DFT results

- monoclinic CoPd₂ (C2/m), (001) surface plane, slab thickness = 17.8 Å: PBEsol+DMFT theoretical band gap 0.00 eV
- Ga7Te10 (R32), Mn substituting for Ga (site 1 of 3), 1 in 14: r²SCAN+rVV10 (remark: doubtful: the moment doesn't fit the electron count, so bands are partly filled on this k-mesh) net spin moment of the cell 4.25 μB, largest spin moment on one atom 4.296 μB
- MgAuZn2 (I4/mmm), (100) surface, 10.1 Å film: HSE06 hybrid DFT (remark: doubtful: it includes the strain energy of another functional's geometry) surface energy 1.03 J/m2
- rhombohedral Sr₂CuO₂Br (R3̄m), (112̄0) surface plane, slab thickness = 6.0 Å: HSE06 hybrid DFT theoretical smallest direct gap 2.747 eV
- Ta₆Mo, (101̄1)-oriented film, parent-cubic {653} orientation, with a thickness of about 8 Å: r2SCAN meta-GGA density of states within about 0.2 eV of the Fermi level 1.073 states/eV per atom
- trigonal Y₃RhAl₃Sn₂ (P31m), Al_Y×, 27-atom supercell, referenced to the pure elements: r2SCAN meta-GGA formation energy 2.52 eV
- rhombohedral GST124 (GeSb₂Te₄) (R3m): DFT-LDA theoretical widest gap near the Fermi level 0.209 eV, theoretical gap between filled and empty levels 0.209 eV
- Ni2Al3 (I4/mmm): MVS density of states within about 0.4 eV of the Fermi level 0.260 states/eV per atom
- cubic indium nitride (InN) (F4̄3m), Re_In, site fraction 1/16: r2SCAN meta-GGA (remark: doubtful: the moment doesn't fit the electron count, so bands are partly filled on this k-mesh) net spin moment of the cell 1.407 μB, largest spin moment on one atom 0.770 μB
- cubic nickel germanate (Ni₂GeO₄) (Fd3̄m), Sc_Ni, site fraction 1/8: HSE06 hybrid DFT (remark: doubtful: it includes the strain energy of another functional's geometry) substitution energy -2.91 eV
- tetragonal HfPt₆Cu (P4/mmm): r²SCAN+SOC density of states within about 0.4 eV of the Fermi level 0.750 states/eV per atom
- cubic Mn₂Co₂₁B₆ (Fm3̄m), Cu_Co (3-fold site), site fraction 1/21: r2SCAN meta-GGA lattice constant a 10.44 Å, mean distance from the doped site to its 3 nearest neighbours 2.130 Å, change in volume per atom 0.864 %
- Ca5MgS6 (C2/m): GGA-PBEsol (remark: without LO-TO splitting) highest zone-center phonon 287 cm-1
- triclinic Na₂Ba₂UO₂S₄ (P1̄), Cl_O, site fraction 1/6: GGA-PBEsol (remark: doubtful) largest spin moment on one atom 0.714 μB
- orthorhombic WMoS₂Se₂ (Pmm2), Mo_Se× (next to 2 Mo and 1 W), 24-site supercell: BEEF-vdW net spin moment of the cell 2.001 μB, largest spin moment on one atom 1.675 μB
- monoclinic Sc₃Hf₂ZrN₆ (C2/m), (010) surface plane, slab thickness = 9.5 Å: optB88-vdW (remark: doubtful: the k-mesh, or the interpolation on it, may be too coarse) work function 3.16 eV
- MnPt₂Se₆, two-dimensional crystal: mBEEF largest spin moment on one atom 3.412 μB
- orthorhombic Zr₃Ni₄Si₃Ge (Imm2): MACE-MPA-0 (machine-learned potential) bulk modulus 164 GPa
- tetragonal Cu₁₄ZnIn (P4/mmm): r²SCAN+rVV10 density of states within about 0.4 eV of the Fermi level 0.285 states/eV per atom
- tetragonal Sr₄Sb₂O (I4mm): AM05 electron effective mass 0.20 m_e
- tetragonal Cd₂SnSiP₄ (I4̄), (100) surface plane, slab thickness = 8.6 Å: GGA-PBEsol surface energy 0.84 J/m2
- orthorhombic Hf₃SiC (Cmcm), (110) surface plane, slab thickness = 13.0 Å: r2SCAN meta-GGA work function 3.59 eV
- SrPbSe2 (R-3m), (11-20) surface, 8.7 Å film: HSE06 hybrid DFT electron affinity 2.25 eV
- Ge2Bi3SbTe8 (Cm): DFT-LDA (remark: doubtful: it includes the strain energy of another functional's geometry) formation energy -0.14 eV/atom